crystal & system & theory & remark & result \\
\hline
tetragonal (P42/nmc) ZrO2 with Gd on 12.5% of the cation sites and compensating vacancies on 3.12% of the O sites & clamped to the polar phase's (111) plane at +2% biaxial strain, in its own lowest orientation, one quasi-random Zr28Gd4O62 cell & r2SCAN+rVV10 & the tetragonal cell is distorted, and is tetragonal only on average & average Bader charge per Gd atom 2.23 e; average Bader charge per Zr atom 2.69 e; average Bader charge per O atom -1.36 e \\
tetragonal HfO$_{2}$ (P42/nmc) whose cation sites are 6.25% Gd and 6.25% Sc and whose O sites are 3.12% vacant for charge compensation & zero stress, one Hf$_{28}$Gd$_{2}$Sc$_{2}$O$_{62}$ special quasirandom structure (SQS) & r2SCAN+rVV10 & the tetragonal cell is distorted, and is tetragonal only on average & average Bader charge per Gd atom 2.22 e; average Bader charge per Hf atom 2.73 e; average Bader charge per Sc atom 2.13 e; average Bader charge per O atom -1.37 e \\
antipolar Pbca HfO$_{2}$ co-doped with 3.12% Gd and 3.12% Sc on the cation sublattice and charge-compensated by 1.56% vacancies on the O sublattice & zero stress, one Hf$_{30}$GdScO$_{63}$ special quasirandom structure (SQS) & r2SCAN+rVV10 & - & average Bader charge per Gd atom 2.21 e; average Bader charge per Hf atom 2.73 e; average Bader charge per Sc atom 2.14 e; average Bader charge per O atom -1.37 e \\
vacancy-compensated Gd-doped HfO$_{2}$ in the antipolar Pbca structure, 12.5% Gd on cation sites, 3.12% V_O on O sites & zero stress, one Hf$_{28}$Gd$_{4}$O$_{62}$ special quasirandom structure (SQS) & r2SCAN+rVV10 & - & average Bader charge per Gd atom 2.21 e; average Bader charge per Hf atom 2.72 e; average Bader charge per O atom -1.37 e \\